First-principles data

Compound  Symmetry  System  Theory  Result
Lu3AuO6  P-1, #2  on the lattice of Lu3CuO6  HSE06 hybrid DFT  mean nearest-neighbour distance 2.048 angstrom; average of the 4 shortest interatomic distances from the Au site 1.961 angstrom
La2Sc3P4As  Imm2  +2.4% biaxial strain in the (010) plane, other dimensions held  r2SCAN meta-GGA  mean nearest-neighbour distance 2.822 angstrom; minimum first-shell distance around As 2.771 angstrom; first-shell As bond distance (max.) 3.051 angstrom
MgCd2ZnSO3  Pm, #6  +1.6% uniaxial strain along [010], other dimensions held  HSE06 hybrid DFT  mean nearest-neighbour distance 2.088 angstrom; minimum first-shell distance around Mg 1.998 angstrom; first-shell Mg bond distance (max.) 2.098 angstrom
RbPSe3  Immm, #71  on the lattice of RbPS3  GGA-PBEsol  mean nearest-neighbour distance 2.438 angstrom; avg. 1NN shell distance (Se site) 2.222 angstrom
PbZnSn2Se4  Pmmm, #47  on the lattice of PbCdSn2Se4  r2SCAN meta-GGA  mean nearest-neighbour distance 2.889 angstrom; average of the 6 shortest interatomic distances from the Zn site 2.853 angstrom
SnSi4  Imm2, #44  on the lattice of GeSi4  r2SCAN meta-GGA  mean nearest-neighbour distance 2.329 angstrom; average of the 4 shortest interatomic distances from the Sn site 2.496 angstrom
Si4C3Ge  P-43m, #215  +3% biaxial strain in the (001) plane, other dimensions held  r2SCAN meta-GGA  mean nearest-neighbour distance 2.033 angstrom; minimum first-shell distance around Ge 2.230 angstrom; first-shell Ge bond distance (max.) 2.230 angstrom
SrCaPBr  R3m  on the lattice of SrCaAsBr  r2SCAN meta-GGA  mean nearest-neighbour distance 3.035 angstrom; average of the 6 shortest interatomic distances from the P site 2.957 angstrom
MgCd2SeSTe  Cm, #8  +3% biaxial strain in the (001) plane, other dimensions held  HSE06 hybrid DFT  mean nearest-neighbour distance 2.617 angstrom; minimum first-shell distance around Mg 2.501 angstrom; first-shell Mg bond distance (max.) 2.823 angstrom
Au2Mg3  R-3m, #166  on the lattice of Au2Ag3  r2SCAN meta-GGA  mean nearest-neighbour distance 2.856 angstrom; average of the 12 shortest interatomic distances from the Mg site 2.927 angstrom
Cd2Zn3Se5  R3m, #160  on the lattice of Cd2Zn3S5  r2SCAN meta-GGA  mean nearest-neighbour distance 2.395 angstrom; average of the 4 shortest interatomic distances from the Se site 2.424 angstrom
Ir2PdGa3  P4/mmm, #123  +1.5% shear strain between [100] and [001]  r2SCAN meta-GGA  mean nearest-neighbour distance 2.620 angstrom; minimum first-shell distance around Ga 2.605 angstrom; first-shell Ga bond distance (max.) 3.248 angstrom